Simulation summary

With HSE06 hybrid DFT, we obtain for ordered LiGeAs0.75P0.25 (#160) a calculated E_gap of 0.4 eV.
Calculations on TaAl3 (Pm-3m) with SCAN+rVV10 yield a calculated E_gap of 0.0 eV. Experiment gives TaAl3 (I4/mmm) a band gap of 0 eV (metallic, no gap).